## BaNiGa3 (space group I4mm)
SevenNet-l3i5 (machine-learned potential) results
elastic constant C44: 22.19 GPa
Poisson's ratio (Hill average): 0.333
longitudinal speed of sound in a polycrystal: 3.623 km/s
transverse speed of sound in a polycrystal: 1.812 km/s
elastic Debye temperature: 218.3 K

## Ag12Al5Ga (space group P-62m)
PET-OMat-S (machine-learned potential) results
elastic constant C44: 26.23 GPa
highest zone-centre vibration of the computed cell: 247.1 cm⁻¹
energy of mixing from Ag2Al and Ag2Ga in the P-62m structure: 1.525 meV/atom
Poisson's ratio (Hill average): 0.333
longitudinal speed of sound in a polycrystal: 4.047 km/s
transverse speed of sound in a polycrystal: 2.025 km/s

## ScFeCo2C (space group P4/mmm, no. 123)
DFT-r2SCAN results
elastic constant C44: 41.84 GPa
largest spin moment on one atom: 1.108 μB

## Fe2Co5Ni3 (space group P3m1, no. 156)
EAM (force field) results
elastic constant C44: 51.75 GPa
Poisson's ratio (Hill average): 0.340

## CsRu2As2 (space group I4/mmm)
SevenNet-0 (machine-learned potential) results
elastic constant C44: 9.40 GPa
Poisson's ratio (Hill average): 0.317
longitudinal speed of sound in a polycrystal: 3.012 km/s
transverse speed of sound in a polycrystal: 1.561 km/s
elastic Debye temperature: 177.6 K

## AgAl6 (space group R-3m, no. 166)
EAM (force field) results
elastic constant C44: 25.35 GPa
Poisson's ratio (Hill average): 0.355
longitudinal speed of sound in a polycrystal: 5.625 km/s
transverse speed of sound in a polycrystal: 2.667 km/s
elastic Debye temperature: 350.0 K

## chalcopyrite CuBS2
DFT-PBEsol results
elastic constant C44: 84.31 GPa
Poisson's ratio (Hill average): 0.276
longitudinal speed of sound in a polycrystal: 7.218 km/s
transverse speed of sound in a polycrystal: 4.018 km/s
elastic Debye temperature: 555.6 K

## Sr2SeBr2 (space group R-3m, no. 166)
PET-OMat-S+D3(BJ) (machine-learned potential) results
elastic constant C44: 9.22 GPa
Poisson's ratio (Hill average): 0.265

## KLiPdCl6 (space group P312, no. 149)
PET-OMat-S (machine-learned potential) results
elastic constant C44: 6.30 GPa
Poisson's ratio (Hill average): 0.298
longitudinal speed of sound in a polycrystal: 3.079 km/s
transverse speed of sound in a polycrystal: 1.652 km/s
elastic Debye temperature: 181.2 K

## Mg2Pb2SnS5 (space group R-3m, no. 166)
MACE-MPA-0 (machine-learned potential) results
elastic constant C44: 36.91 GPa
Poisson's ratio (Hill average): 0.294
longitudinal speed of sound in a polycrystal: 4.118 km/s
transverse speed of sound in a polycrystal: 2.223 km/s
elastic Debye temperature: 260.4 K

## BeCdHgS3 (space group P3m1, no. 156)
MACE-MPA-0 (machine-learned potential) results
elastic constant C44: 14.70 GPa
Poisson's ratio (Hill average): 0.363
longitudinal speed of sound in a polycrystal: 3.949 km/s
transverse speed of sound in a polycrystal: 1.832 km/s
elastic Debye temperature: 218.2 K

## ZnAl4As4Se (space group R3m, no. 160)
MACE-MPA-0+D3(BJ) (machine-learned potential) results
elastic constant C44: 29.35 GPa
Poisson's ratio (Hill average): 0.321
longitudinal speed of sound in a polycrystal: 5.655 km/s
transverse speed of sound in a polycrystal: 2.902 km/s
elastic Debye temperature: 341.6 K

## SrGaAlS4 (space group P4/nbm, no. 125)
PET-OMat-S (machine-learned potential) results
elastic constant C44: 18.13 GPa
Poisson's ratio (Hill average): 0.251
longitudinal speed of sound in a polycrystal: 4.451 km/s
transverse speed of sound in a polycrystal: 2.568 km/s
elastic Debye temperature: 293.1 K

## FeAlO4 (space group I41md)
DFT-PBEsol results
remark: not the ground state
elastic constant C44: 137.0 GPa
largest spin moment on one atom: 1.999 μB
Poisson's ratio (Hill average): 0.291
longitudinal speed of sound in a polycrystal: 9.014 km/s
transverse speed of sound in a polycrystal: 4.891 km/s
elastic Debye temperature: 783.5 K

## La2YO3 (space group P-3m1, no. 164)
SevenNet-0 (machine-learned potential) results
elastic constant C44: 56.42 GPa
Poisson's ratio (Hill average): 0.329
longitudinal speed of sound in a polycrystal: 5.065 km/s
transverse speed of sound in a polycrystal: 2.557 km/s
elastic Debye temperature: 337.3 K

## Mn3Cu4Ge2 (space group P-62m, no. 189)
SevenNet-0 (machine-learned potential) results
elastic constant C44: 42.34 GPa
Poisson's ratio (Hill average): 0.317
longitudinal speed of sound in a polycrystal: 4.165 km/s
transverse speed of sound in a polycrystal: 2.157 km/s
elastic Debye temperature: 307.2 K

## Fr2TlAlF6 (space group Fm-3m, no. 225)
DFT-PBEsol results
elastic constant C44: 13.28 GPa
Poisson's ratio (Hill average): 0.331
longitudinal speed of sound in a polycrystal: 2.975 km/s
transverse speed of sound in a polycrystal: 1.496 km/s
elastic Debye temperature: 187.9 K

## Pd5Cu2Sb (space group I4/mmm, no. 139)
SevenNet-0 (machine-learned potential) results
remark: doubtful: it relaxed to a cell whose proportions differ from the given one's by over 8%
elastic constant C44: 69.84 GPa
Poisson's ratio (Hill average): 0.398
longitudinal speed of sound in a polycrystal: 4.415 km/s
transverse speed of sound in a polycrystal: 1.819 km/s
elastic Debye temperature: 248.1 K

## Hf3Mn2Ag (space group P4/mmm, no. 123)
PET-OMat-S (machine-learned potential) results
elastic constant C44: 39.93 GPa
Poisson's ratio (Hill average): 0.338
longitudinal speed of sound in a polycrystal: 3.922 km/s
transverse speed of sound in a polycrystal: 1.938 km/s
elastic Debye temperature: 250.8 K

## ZrTa2 (space group P63/mmc, no. 194)
PET-MAD-S 1.6 (machine-learned potential) results
elastic constant C44: 67.27 GPa
Poisson's ratio (Hill average): 0.265
longitudinal speed of sound in a polycrystal: 4.416 km/s
transverse speed of sound in a polycrystal: 2.498 km/s
elastic Debye temperature: 303.0 K

## Zr2PtSi2 (space group P4/mbm, no. 127)
PET-OMat-S (machine-learned potential) results
elastic constant C44: 108.7 GPa
Poisson's ratio (Hill average): 0.283
longitudinal speed of sound in a polycrystal: 5.573 km/s
transverse speed of sound in a polycrystal: 3.066 km/s
elastic Debye temperature: 396.0 K

## Ni12AlSi3 (space group P4/mmm, no. 123)
SevenNet-l3i5 (machine-learned potential) results
elastic constant C44: 104.9 GPa
Poisson's ratio (Hill average): 0.332

## SrSiV2O8 (space group P-3, no. 147)
PET-OMat-S (machine-learned potential) results
elastic constant C44: 37.40 GPa
Poisson's ratio (Hill average): 0.288
longitudinal speed of sound in a polycrystal: 6.422 km/s
transverse speed of sound in a polycrystal: 3.504 km/s
elastic Debye temperature: 483.2 K

## CoSb2O6 (space group P-31m)
MACE-MPA-0 (machine-learned potential) results
remark: not the ground state
elastic constant C44: 45.35 GPa
Poisson's ratio (Hill average): 0.297
longitudinal speed of sound in a polycrystal: 5.749 km/s
transverse speed of sound in a polycrystal: 3.091 km/s
elastic Debye temperature: 446.6 K

## Y2TiInN (space group P4/mmm, no. 123)
SevenNet-0 (machine-learned potential) results
elastic constant C44: 35.01 GPa
Poisson's ratio (Hill average): 0.318

## PtNi3Cu2Al4 (space group P3m1, no. 156)
PET-OMat-S (machine-learned potential) results
elastic constant C44: 40.21 GPa
Poisson's ratio (Hill average): 0.354
longitudinal speed of sound in a polycrystal: 5.248 km/s
transverse speed of sound in a polycrystal: 2.494 km/s
elastic Debye temperature: 346.5 K

## WCo2Ni (space group I-4m2)
SevenNet-0 (machine-learned potential) results
elastic constant C44: 113.5 GPa
Poisson's ratio (Hill average): 0.368
longitudinal speed of sound in a polycrystal: 5.253 km/s
transverse speed of sound in a polycrystal: 2.402 km/s
elastic Debye temperature: 353.8 K

## K3Au3As2 (space group R-3m, no. 166)
PET-OMat-S (machine-learned potential) results
elastic constant C44: 7.45 GPa
Poisson's ratio (Hill average): 0.377
longitudinal speed of sound in a polycrystal: 2.080 km/s
transverse speed of sound in a polycrystal: 0.924 km/s
elastic Debye temperature: 100.8 K

## Sc2AsO (space group R-3m)
SevenNet-0 (machine-learned potential) results
remark: doubtful: it relaxed to a cell whose proportions differ from the given one's by over 8%
elastic constant C44: 51.85 GPa
Poisson's ratio (Hill average): 0.362

## PdZrAs2 (space group P4/nmm, no. 129)
PET-OMAD-S (machine-learned potential) results
elastic constant C44: 55.83 GPa
Poisson's ratio (Hill average): 0.323
longitudinal speed of sound in a polycrystal: 4.898 km/s
transverse speed of sound in a polycrystal: 2.507 km/s
elastic Debye temperature: 324.1 K

## rubidium hexachlorozirconate (space group I4/m, no. 87)
MACE-MPA-0+D3(BJ) (machine-learned potential) results
elastic constant C44: 5.80 GPa
Poisson's ratio (Hill average): 0.332
longitudinal speed of sound in a polycrystal: 2.774 km/s
transverse speed of sound in a polycrystal: 1.390 km/s
elastic Debye temperature: 149.8 K

## Co4Ni (space group I4/m, no. 87)
PET-OMat-S (machine-learned potential) results
elastic constant C44: 138.9 GPa
Poisson's ratio (Hill average): 0.264
longitudinal speed of sound in a polycrystal: 5.724 km/s
transverse speed of sound in a polycrystal: 3.239 km/s
elastic Debye temperature: 484.6 K